Computed values

With r2SCAN+rVV10, we obtain for the reaction C=C + HF → C(F)-CH of one molecule with one C=C bond in hydrogenated a-C containing 36 atom % H (C96H54 supercell) (at one 1.37 Å bond picked for a low product, with the attacked C bonded to 1 H and 2 C, and the double bond's other C to 3 C at angles of 108° and 127° to the bond, in the product) (remark: the glass is a bond-switching model) a Bader atomic charge Q of the attacked carbon centre of 0.48 e, a Bader charge of the double bond's other C of -0.03 e, a Bader charge on the F atom of the molecule of -0.67 e and an AIM charge on the hydrogen atom being transferred of 0.06 e.